Computed values

We ran DFT (PBEsol) on a Ge substitutional on Ga (4-fold site) in Ca2AgGa3Al4 (#21) (substitution level 1/9) (remark: doubtful: it relaxed to a cell whose proportions differ from the given one's by over 8%) and found that its density of states within about 0.4 eV of the Fermi level is 0.277 states/eV per atom.
When a Ge substitutional on Al (site 2 of 5) in CoAl7 (#10) (with 3.57% germanium) is calculated with DFT (PBEsol), the density of states within about 0.4 eV of the Fermi level is 0.459 states/eV per atom.
We ran DFT (r2SCAN) on the (100) surface of Mn2FeCo (I-4m2) (3.5 Å film) and found that its net magnetic moment is 3.2 μB per atom.
We ran hybrid DFT (HSE06) on a Pb substitutional on Bi in Pd3Bi3Sb (#148) (substitution level 1/12) (remark: doubtful: it includes the strain energy of another functional's geometry) and found that its substitution energy is -0.1 eV.
We ran r2SCAN+SOC on TaMoC2 (#3) and found that its volume is 11 Å³ per atom.
We ran hybrid DFT (HSE06) on a (001) slab of Ti2Fe3Pt4 (#12) (23.0 Å thick film) (remark: doubtful) and found that its work function is 4.2 eV.
When Rh3Al (#127) is calculated with PBEsol+SOC, the density of states within about 0.4 eV of the Fermi level is 0.889 states/eV per atom.
When a (11-20) slab of Pt3Cu (#166) (8.2 Å thick film) is calculated with hybrid DFT (HSE06), the work function is 5.1 eV.
We ran v2-sregTM on Ga6N5As (#8) and found that its density of states within about 0.4 eV of the Fermi level is 0.038 states/eV per atom.
We ran optB88-vdW on Al substituting for Sn in AuInSn (P42/mmc) (1 in 8) (remark: doubtful: it includes the strain energy of another functional's geometry) and found that its substitution energy is -0.4 eV.
When a (11-20) slab of CoPdNi2 (#156) (7.7 Å thick film) is calculated with DFT (r2SCAN), the net magnetic moment is 1.0 μB per atom.
When neutral Li at an interstitial site in CeC3O6H3 (#160) (cell size N_atoms = 26) is calculated with DFT (PBEsol), the largest shift of a host atom is 2.612 Å.
We ran DFT (r2SCAN) on a (001) slab of Bi2SSe2 (#62) (5.8 Å thick film) and found that its ionization potential is 5.4 eV.
When a (11-20) slab of LaYPS (#160) (10.1 Å thick film) is calculated with MACE-MPA-0 (machine-learned potential), the surface energy is 1.1 J/m².
When a neutral Sr vacancy defect (6-fold site) in Sr2Zn2Sb2O (#194) (cell size N_atoms = 42) is calculated with DFT (PBEsol) (remark: doubtful), the calculated widest gap near the Fermi level is 0.423 eV.
We ran hybrid DFT (HSE06) on CrCuAl (#129) and found that its density of states within about 0.4 eV of the Fermi level is 0.262 states/eV per atom.